Computed values

PBEsol run on OH-terminated α-cristobalite SiO2(101) with 4.9 single Si-OH groups per nm², band of the O-H stretch of weakly hydrogen-bonded OH bonded to Al and Si (one mode per cell) at the reacting site after the step O-SiMe3* + AlMe2(OiPr) → O-AlMe(OiPr)* + SiMe4 (earlier: SiMe3(NMe2) binds at O-H and loses NMe2 as HNMe2), 1.6 nm² surface cell (remark: not checked against measurements; the product may have lower forms; rough, from few k-points) finished: IIR per cell (in-plane, x + y) = 650 km/mol